a single Pb adatom on Cu(110) by r2SCAN+rVV10 → nearest-neighbour distance to Cu at the preferred adsorption site 2.72 Å, had at the global-minimum site (zero at the clean surface's outermost atom) 1.58 Å, QTAIM (Bader) charge at the minimum-energy site 0.23 e, adatom local spin magnetic moment, magnitude, by Hirshfeld analysis at the energetically most favourable site 0.00 μB